AgCd2GaS4 in Pmn21 by r2SCAN meta-GGA -> maximum longitudinal piezoelectric modulus e 0.38 C/m², largest longitudinal piezoelectric charge coefficient 7.4 pC/N, largest shear component of the piezoelectric strain tensor 12.1 pC/N, magnitude of dh 1.0 pC/N, maximum longitudinal g coefficient 85.7 mV m/N, maximum piezoelectric coupling k² for the thickness mode 1.7 %
Mg2SnSiAs4 in #82 by r2SCAN+rVV10 and r2SCAN -> maximum longitudinal piezoelectric modulus e 0.14 C/m², largest longitudinal piezoelectric charge coefficient 1.9 pC/N, largest shear component of the piezoelectric strain tensor 3.6 pC/N, magnitude of dh 0.0 pC/N, maximum longitudinal g coefficient 18.1 mV m/N, maximum piezoelectric coupling k² for the thickness mode 0.2 %
B2AsP in I-42d by r2SCAN meta-GGA -> maximum longitudinal piezoelectric modulus e 0.19 C/m², largest longitudinal piezoelectric charge coefficient 0.5 pC/N, largest shear component of the piezoelectric strain tensor 0.9 pC/N, magnitude of dh 0.0 pC/N, maximum longitudinal g coefficient 6.6 mV m/N, maximum piezoelectric coupling k² for the thickness mode 0.1 %
Cu4ZrSe4 in #121 by r2SCAN meta-GGA -> maximum longitudinal piezoelectric modulus e 0.05 C/m², largest longitudinal piezoelectric charge coefficient 0.6 pC/N, largest shear component of the piezoelectric strain tensor 2.5 pC/N, magnitude of dh 0.0 pC/N, maximum longitudinal g coefficient 7.2 mV m/N, maximum piezoelectric coupling k² for the thickness mode 0.0 %
ZnIn2SnP4 in I-42m by r2SCAN meta-GGA -> maximum longitudinal piezoelectric modulus e 0.01 C/m², largest longitudinal piezoelectric charge coefficient 0.1 pC/N, largest shear component of the piezoelectric strain tensor 0.3 pC/N, magnitude of dh 0.0 pC/N, maximum longitudinal g coefficient 1.0 mV m/N, maximum piezoelectric coupling k² for the thickness mode 0.0 %
CuAuIn2S4 in #42 by r2SCAN meta-GGA -> maximum longitudinal piezoelectric modulus e 0.58 C/m², largest longitudinal piezoelectric charge coefficient 8.4 pC/N, largest shear component of the piezoelectric strain tensor 14.6 pC/N, magnitude of dh 8.1 pC/N, maximum longitudinal g coefficient 83.4 mV m/N, maximum piezoelectric coupling k² for the thickness mode 4.6 %
YAlSe3 in Pm by r2SCAN+rVV10 and r2SCAN -> maximum longitudinal piezoelectric modulus e 0.27 C/m², largest longitudinal piezoelectric charge coefficient 11.4 pC/N, largest shear component of the piezoelectric strain tensor 19.7 pC/N, magnitude of dh 5.7 pC/N, maximum longitudinal g coefficient 92.0 mV m/N, maximum piezoelectric coupling k² for the thickness mode 1.5 %
half-Heusler LiMgAs by r2SCAN meta-GGA -> maximum longitudinal piezoelectric modulus e 0.10 C/m², largest longitudinal piezoelectric charge coefficient 1.2 pC/N, largest shear component of the piezoelectric strain tensor 2.1 pC/N, magnitude of dh 0.0 pC/N, maximum longitudinal g coefficient 11.9 mV m/N, maximum piezoelectric coupling k² for the thickness mode 0.1 %
Ti3Ni4Bi2Sb2 in #121 by r2SCAN meta-GGA -> maximum longitudinal piezoelectric modulus e 0.54 C/m², largest longitudinal piezoelectric charge coefficient 4.3 pC/N, largest shear component of the piezoelectric strain tensor 7.6 pC/N, magnitude of dh 0.0 pC/N, maximum longitudinal g coefficient 17.9 mV m/N, maximum piezoelectric coupling k² for the thickness mode 0.6 %
Ca3Gd4O9 in R3 by r2SCAN and HSE06 -> maximum longitudinal piezoelectric modulus e 0.58 C/m², largest longitudinal piezoelectric charge coefficient 11.3 pC/N, largest shear component of the piezoelectric strain tensor 23.4 pC/N, magnitude of dh 0.8 pC/N, maximum longitudinal g coefficient 48.3 mV m/N, maximum piezoelectric coupling k² for the thickness mode 0.9 %
Bi2NiGaO6 in #146 by r2SCAN+U and HSE06 -> maximum longitudinal piezoelectric modulus e 2.29 C/m², largest longitudinal piezoelectric charge coefficient 14.3 pC/N, largest shear component of the piezoelectric strain tensor 24.3 pC/N, magnitude of dh 15.0 pC/N, maximum longitudinal g coefficient 50.3 mV m/N, maximum piezoelectric coupling k² for the thickness mode 11.3 %
half-Heusler ErAuSn in F-43m by r2SCAN meta-GGA -> maximum longitudinal piezoelectric modulus e 0.45 C/m², largest longitudinal piezoelectric charge coefficient 4.1 pC/N, largest shear component of the piezoelectric strain tensor 7.1 pC/N, magnitude of dh 0.0 pC/N, maximum longitudinal g coefficient 22.3 mV m/N, maximum piezoelectric coupling k² for the thickness mode 0.7 %
Zn2WMoN4 in P-6m2 by r2SCAN meta-GGA -> maximum longitudinal piezoelectric modulus e 0.33 C/m², largest longitudinal piezoelectric charge coefficient 0.9 pC/N, largest shear component of the piezoelectric strain tensor 1.8 pC/N, magnitude of dh 0.0 pC/N, maximum longitudinal g coefficient 2.9 mV m/N, maximum piezoelectric coupling k² for the thickness mode 0.1 %
β-GaO(OH) in Pmn21 by r2SCAN meta-GGA -> maximum longitudinal piezoelectric modulus e 2.01 C/m², largest longitudinal piezoelectric charge coefficient 7.9 pC/N, largest shear component of the piezoelectric strain tensor 9.8 pC/N, magnitude of dh 8.5 pC/N, maximum longitudinal g coefficient 60.8 mV m/N, maximum piezoelectric coupling k² for the thickness mode 11.4 %
CaSbF5 in Cc by r2SCAN meta-GGA -> maximum longitudinal piezoelectric modulus e 0.37 C/m², magnitude of dh 16.9 pC/N, maximum piezoelectric coupling k² for the thickness mode 12.3 %, maximum clamped-film piezoelectric constant e31,f 0.52 C/m², maximum energy harvesting figure of merit 3.0 GPa
stannite Cu2ZnSiTe4 in I-42m by r2SCAN+rVV10 and r2SCAN -> maximum longitudinal piezoelectric modulus e 0.09 C/m², largest longitudinal piezoelectric charge coefficient 1.1 pC/N, largest shear component of the piezoelectric strain tensor 2.6 pC/N, magnitude of dh 0.0 pC/N, maximum longitudinal g coefficient 10.0 mV m/N, maximum piezoelectric coupling k² for the thickness mode 0.1 %
Ca2InAlS5 in #36 by r2SCAN meta-GGA -> maximum longitudinal piezoelectric modulus e 0.74 C/m², largest longitudinal piezoelectric charge coefficient 9.4 pC/N, largest shear component of the piezoelectric strain tensor 13.5 pC/N, magnitude of dh 12.4 pC/N, maximum longitudinal g coefficient 59.7 mV m/N, maximum piezoelectric coupling k² for the thickness mode 4.8 %
ZnIn2Te3Se in #1 by r2SCAN+rVV10 and r2SCAN -> maximum longitudinal piezoelectric modulus e 0.20 C/m², largest longitudinal piezoelectric charge coefficient 4.6 pC/N, largest shear component of the piezoelectric strain tensor 7.9 pC/N, magnitude of dh 0.4 pC/N, maximum longitudinal g coefficient 44.8 mV m/N, maximum piezoelectric coupling k² for the thickness mode 0.6 %
beta-SrAl2O4 in #173 by r2SCAN meta-GGA -> maximum longitudinal piezoelectric modulus e 0.02 C/m², largest longitudinal piezoelectric charge coefficient 0.2 pC/N, largest shear component of the piezoelectric strain tensor 2.1 pC/N, magnitude of dh 0.0 pC/N, maximum longitudinal g coefficient 1.9 mV m/N, maximum piezoelectric coupling k² for the thickness mode 0.0 %
K7TaAs4 in Pmn21 by r2SCAN+rVV10 and r2SCAN -> maximum longitudinal piezoelectric modulus e 0.30 C/m², largest longitudinal piezoelectric charge coefficient 12.7 pC/N, largest shear component of the piezoelectric strain tensor 17.2 pC/N, magnitude of dh 6.0 pC/N, maximum longitudinal g coefficient 132 mV m/N, maximum piezoelectric coupling k² for the thickness mode 3.2 %
BiMg2SbO6 in #146 by r2SCAN meta-GGA -> maximum longitudinal piezoelectric modulus e 0.28 C/m², largest longitudinal piezoelectric charge coefficient 2.6 pC/N, largest shear component of the piezoelectric strain tensor 6.4 pC/N, magnitude of dh 2.2 pC/N, maximum longitudinal g coefficient 17.3 mV m/N, maximum piezoelectric coupling k² for the thickness mode 0.2 %
FeV(P2O7)2 in P1 by r2SCAN+U and HSE06 -> maximum longitudinal piezoelectric modulus e 0.24 C/m², largest longitudinal piezoelectric charge coefficient 3.2 pC/N, largest shear component of the piezoelectric strain tensor 8.9 pC/N, magnitude of dh 2.1 pC/N, maximum longitudinal g coefficient 24.8 mV m/N, maximum piezoelectric coupling k² for the thickness mode 0.2 %
Tl2MoO4 in C2 by r2SCAN meta-GGA -> maximum longitudinal piezoelectric modulus e 0.41 C/m², largest longitudinal piezoelectric charge coefficient 15.1 pC/N, largest shear component of the piezoelectric strain tensor 23.5 pC/N, magnitude of dh 12.7 pC/N, maximum longitudinal g coefficient 93.9 mV m/N, maximum piezoelectric coupling k² for the thickness mode 2.9 %
Cd4SeS3 in #31 by r2SCAN+rVV10 and r2SCAN -> maximum longitudinal piezoelectric modulus e 0.45 C/m², largest longitudinal piezoelectric charge coefficient 10.3 pC/N, largest shear component of the piezoelectric strain tensor 15.5 pC/N, magnitude of dh 0.4 pC/N, maximum longitudinal g coefficient 114 mV m/N, maximum piezoelectric coupling k² for the thickness mode 2.6 %
SrAl12O19 in #186 by r2SCAN meta-GGA -> maximum longitudinal piezoelectric modulus e 1.07 C/m², largest longitudinal piezoelectric charge coefficient 3.9 pC/N, largest shear component of the piezoelectric strain tensor 3.6 pC/N, magnitude of dh 2.5 pC/N, maximum longitudinal g coefficient 34.5 mV m/N, maximum piezoelectric coupling k² for the thickness mode 3.3 %
InB3O6 in C2 by r2SCAN meta-GGA -> maximum longitudinal piezoelectric modulus e 0.79 C/m², magnitude of dh 10.8 pC/N, maximum longitudinal g coefficient 417 mV m/N, maximum piezoelectric coupling k² for the thickness mode 8.5 %, k²_max (thickness-shear mode) 29.3 %, maximum clamped-film piezoelectric constant e31,f 1.38 C/m²
Mg2CdSe3 in #9 by r2SCAN+rVV10 and r2SCAN -> maximum longitudinal piezoelectric modulus e 0.28 C/m², largest longitudinal piezoelectric charge coefficient 5.8 pC/N, largest shear component of the piezoelectric strain tensor 10.1 pC/N, magnitude of dh 0.0 pC/N, maximum longitudinal g coefficient 84.6 mV m/N, maximum piezoelectric coupling k² for the thickness mode 1.4 %
Be4TeO7 in #216 by r2SCAN meta-GGA -> maximum longitudinal piezoelectric modulus e 0.00 C/m², largest longitudinal piezoelectric charge coefficient 0.0 pC/N, largest shear component of the piezoelectric strain tensor 0.0 pC/N, magnitude of dh 0.0 pC/N, maximum longitudinal g coefficient 0.1 mV m/N, maximum piezoelectric coupling k² for the thickness mode 0.0 %
Mg2(AsO4)F in #9 by r2SCAN meta-GGA -> maximum longitudinal piezoelectric modulus e 0.28 C/m², largest longitudinal piezoelectric charge coefficient 2.0 pC/N, largest shear component of the piezoelectric strain tensor 4.3 pC/N, magnitude of dh 1.9 pC/N, maximum longitudinal g coefficient 33.3 mV m/N, maximum piezoelectric coupling k² for the thickness mode 0.7 %
NaGdCoWO6 in #4 by r2SCAN+U and HSE06 -> maximum longitudinal piezoelectric modulus e 0.74 C/m², largest longitudinal piezoelectric charge coefficient 3.3 pC/N, largest shear component of the piezoelectric strain tensor 7.1 pC/N, magnitude of dh 4.1 pC/N, maximum longitudinal g coefficient 21.7 mV m/N, maximum piezoelectric coupling k² for the thickness mode 1.5 %
CH5FO4PSc in #19 by r2SCAN+rVV10 and r2SCAN -> maximum longitudinal piezoelectric modulus e 0.12 C/m², largest longitudinal piezoelectric charge coefficient 2.2 pC/N, largest shear component of the piezoelectric strain tensor 6.0 pC/N, magnitude of dh 0.0 pC/N, maximum longitudinal g coefficient 38.1 mV m/N, maximum piezoelectric coupling k² for the thickness mode 0.3 %
Y2TeO6 in #19 by r2SCAN meta-GGA -> maximum longitudinal piezoelectric modulus e 0.26 C/m², largest longitudinal piezoelectric charge coefficient 2.0 pC/N, largest shear component of the piezoelectric strain tensor 5.8 pC/N, magnitude of dh 0.0 pC/N, maximum longitudinal g coefficient 18.0 mV m/N, maximum piezoelectric coupling k² for the thickness mode 0.3 %